According to PBEsol, Rb4HFBr2 (space group P2/m) has a ΔH_f of -1.60 eV per atom. At the PBEsol level, Ca2MgAsSb (space group Cmc21) (at 4 GPa) shows an average volume per atom of 24.9 Å^3/atom. At the PBEsol level, BaNiAs2 (space group Cmcm) (remark: without LO-TO splitting) shows a top zone-centre optical mode of 222 cm^-1. At the MACE-MPA-0 (machine-learned potential) level, Cd9Li (space group P4/mmm) (in the Ag9Li lattice) (remark: without LO-TO splitting) shows a top zone-centre optical mode of 447 cm^-1. At the PBEsol level, LiZnPO4 (space group I-4) shows a lowest ω_opt(Γ) (< 0 if imaginary) of 167.8 cm^-1, a direction-averaged optical dielectric constant of 2.734, an orientation-averaged phonon thermal conductivity at 300 K of 10.11 W/(m K), a phonon thermal conductivity κ_ph in the plane normal to c at 300 K of 9.332 W/(m K), a c-axis phonon thermal conductivity κ_ph at T = 300 K of 11.67 W/(m K) and a directionally averaged lattice thermal conductivity at 300 K without isotope scattering of 10.33 W/(m K). At the mBJ level, BiNbO4 (space group Cmc21) shows a hole effective mass m_h* harmonically averaged over directions of 1.984 m_0. At the HSE06 level, BaNiSn3 (space group I4mm) (+1% equibiaxial strain in (001)) (remark: without LO-TO splitting) shows a top zone-centre optical mode of 185 cm^-1. At the PET-OMat-S (machine-learned potential) level, TaW2ReP4 (space group P-6m2) shows a ΔH_f of -0.47 eV per atom. According to PET-MAD-S 1.6 (machine-learned potential), Na3LuBrCl5 (space group P1) has a bulk modulus B_0 of 21 GPa. At the PBEsol level, Rb2ZnH4 (space group I4/mmm) (remark: doubtful) shows a hole effective mass m_h* harmonically averaged over directions of 0.499 m_0. At the HSE12s level, ZnPb3Te4 (space group R3m) shows a calculated E_g^dir of 1.494 eV. At the SOGGA level, Ba2SrMgZn2Se6 (space group C2/m) shows an electron band mass of 0.39 m_0. According to r2SCAN, Mg2SO (space group Cmmm) (under +1.8% shear between [010] and [100]) (remark: without LO-TO splitting) has a top zone-centre optical mode of 549 cm^-1. According to HSE06, Mo2RuNi (space group Pmm2) has a calculated bandgap of 0.00 eV. At the r2SCAN level, BaSrCaAs2 (space group Cmc2_1) shows an electron band mass of 0.41 m_0. At the PET-MAD-S 1.6 (machine-learned potential) level, ordered Ga0.5Al0.5Sb (space group Pmm2) shows a θ_D^el of 254.6 K. According to PBEsol, InBiS2 (space group C2/m) (2 GPa) has a longest S bond length in the first coordination shell of 2.738 Å and a relative volume change of -3.478 %. According to PBEsol, MoRu2Co (space group P4/mmm) (in the TaRu2Co lattice) has a total magnetic moment per atom of 0.00 μ_B/atom. At the PBEsol level, TiNbGaAl (space group Pmmm) shows a lowest ω_opt(Γ) (< 0 if imaginary) of 169.2 cm^-1. At the rVV10 level, AuTlI2Br2 (space group C2/c) (remark: doubtful: the gap is so narrow that the bands may be inverted) shows a hole effective mass m_h* harmonically averaged over directions of 1.029 m_0. At the r2SCAN level, TlBiSe2 (space group R3m) (remark: without LO-TO splitting) shows a top zone-centre optical mode of 152 cm^-1. According to PET-OMAD-S (machine-learned potential), Ta3In (space group P4/mmm) has an average volume per atom of 18.4 Å^3/atom. At the r2SCAN+SOC level, Sn2CGe (space group P6_3mc) (-2.4% equibiaxial strain in (10-10)) shows a calculated bandgap of 0.00 eV. At the RPA@r2SCAN level, CsIO3 (space group R3m) shows a ΔH_f of -1.09 eV per atom. As measured, CsIO3 (phase not stated) has a formation enthalpy of -525.9 kJ/mol (298 K).